crystal & space group & functional & result \\
\hline
monoclinic CH$_{3}$N$_{4}$NaO$_{2}$ & #14 & r2SCAN+rVV10 & shortest O–H bond length 0.97 angstrom; shortest N–H bond length 1.04 angstrom; shortest C–O bond length 1.26 angstrom; d$_{NN}$(N–N) 1.29 angstrom; shortest Na–O bond length 2.34 angstrom \\
YbZn11 & I41/amd & r²SCAN & d$_{NN}$(Zn–Zn) 2.54 angstrom; shortest Yb–Zn bond length 3.22 angstrom \\
orthorhombic FeIn$_{2}$PuO$_{8}$ & #65 & r2SCAN+U & shortest Fe–O bond length 1.92 angstrom; shortest Pu–O bond length 2.00 angstrom; shortest In–O bond length 2.10 angstrom \\
Ga11O15N & P1 & r²SCAN & shortest Ga–O bond length 1.82 angstrom; shortest Ga–N bond length 1.87 angstrom \\
monoclinic TlAlSe$_{2}$ & #15 & r2SCAN+rVV10 & shortest Al–Se bond length 2.38 angstrom; shortest Tl–Se bond length 3.31 angstrom \\
monoclinic K$_{2}$Sc$_{2}$PuS$_{6}$ & #12 & r2SCAN+rVV10 & shortest Sc–S bond length 2.59 angstrom; shortest Pu–S bond length 2.67 angstrom; shortest K–S bond length 3.14 angstrom \\
potassium silver aluminum arsenide K2AgAlAs2 & No. 72 & r2SCAN+rVV10 & shortest Al–As bond length 2.52 angstrom; shortest Ag–As bond length 2.80 angstrom; shortest K–As bond length 3.29 angstrom \\
orthorhombic FeNiPt & #38 & r²SCAN & shortest Fe–Ni bond length 2.51 angstrom; shortest Fe–Pt bond length 2.58 angstrom; shortest Ni–Pt bond length 2.59 angstrom \\